First-principles data

According to DFT (PBEsol), double perovskite Ba2ScNbO6 (#225) (remark: without LO-TO splitting) has a highest optical phonon frequency at Γ of 792 1/cm.
According to DFT (PBEsol), Ca2SeF2 (#139) (remark: without LO-TO splitting) has a highest optical phonon frequency at Γ of 361 1/cm.
At the SevenNet-l3i5+D3(BJ) (machine-learned potential) level, Na2AgI3 (Immm) (remark: without LO-TO splitting) shows a highest optical phonon frequency at Γ of 148 1/cm.
According to PET-OMAD-S (machine-learned potential), AuAlS2 (#122) (remark: without LO-TO splitting) has a highest optical phonon frequency at Γ of 434 1/cm.
At the r2SCAN meta-GGA level, chalcopyrite CuBSe2 (I-42d) (-1.5% uniaxial strain along [001]) (remark: without LO-TO splitting) shows a highest optical phonon frequency at Γ of 586 1/cm.
At the PET-OMAD-S (machine-learned potential) level, HfPtSi (#62) (remark: without LO-TO splitting) shows a highest optical phonon frequency at Γ of 381 1/cm.
According to PET-OMAD-S+D3(BJ) (machine-learned potential), Mg4SnSiO8 (P3m1) (remark: without LO-TO splitting) has a highest optical phonon frequency at Γ of 903 1/cm.
According to DFT (PBEsol), CaAuZn3 (#107) (remark: without LO-TO splitting) has a highest optical phonon frequency at Γ of 203 1/cm.
According to vdW-DF2, BeHg4Se5 (I-4) (+2% biaxial strain in the (001) plane, other dimensions held) (remark: without LO-TO splitting) has a highest optical phonon frequency at Γ of 342 1/cm.
According to MACE-MPA-0 (machine-learned potential), GdRu2 (#227) (remark: not the ground state; without LO-TO splitting) has a highest optical phonon frequency at Γ of 243 1/cm.
At the r2SCAN meta-GGA level, RbMg4SbBi2 (#123) (remark: without LO-TO splitting) shows a highest optical phonon frequency at Γ of 268 1/cm.
According to r2SCAN meta-GGA, Sc2PdGa3 (#156) (remark: without LO-TO splitting) has a highest optical phonon frequency at Γ of 238 1/cm.